First-principles data

Task: estimate the MACE-MPA-0 (machine-learned potential) result for tetragonal TiGeO4 (I-4).
Answer: compression modulus 17 GPa